First-principles data

formula, space group, system, theory, remark, result, measured
PtPdSi₂, "P2₁/m, No. 11", "under biaxial strain of +3.6% in the (010) plane, other dimensions fixed", r²SCAN, doubtful, energy relative to the unstrained cell 42.45 meV/atom, -
TaRh₅, "Cmmm, No. 65", -, HSE, -, density of states within about 0.2 eV of the Fermi level 0.491 states/eV per atom; shear modulus (Hill average) 159.1 GPa; Young's modulus (Hill average) 402.5 GPa; Poisson's ratio (Hill average) 0.265; longitudinal speed of sound in a polycrystal 6.028 km/s; transverse speed of sound in a polycrystal 3.410 km/s, -
AgHF₂, "P6₃/mmc, No. 194", "biaxial ε∥ = +2.4%, (0001) plane", HISS, -, mean electron effective mass 0.61 electron masses, -
Y₆As₂Sb₃Bi, "C2/m, No. 12", "biaxial ε∥ = -1%, (001) plane", PET-OMAD-S (machine-learned potential), -, "energy relative to the unstrained cell 1.895 meV/atom; mean in-plane stress, positive in tension -1.153 GPa", -
InGa4As5, Cm, -, HSE, -, computed band gap 1.1 eV, "Ga0.8In0.2As (alloy, F-43m): band gap = 1.13 eV (film, 300 K, direct, epitaxial single crystal on (100) GaAs, n = 1e17 to 1e18 cm-3, electroreflectance)"
BaCdTiSe₄, "P2₁/m, No. 11", -, r²SCAN, doubtful, mean electron effective mass 1.67 electron masses, -
MgCdSe₂, "P-4m2, No. 115", in the MgCdS₂ lattice, HSE, -, elastic constant C33 89.33 GPa; elastic constant C44 17.38 GPa; Poisson's ratio (Hill average) 0.445; longitudinal speed of sound in a polycrystal 4.442 km/s; transverse speed of sound in a polycrystal 1.404 km/s; elastic Debye temperature 165.0 K, -
Ca3SnHf2O9, P4/mmm, at 1.5 GPa, CHGNet 0.3.0 (machine-learned potential), -, volume 14 Å³ per atom, -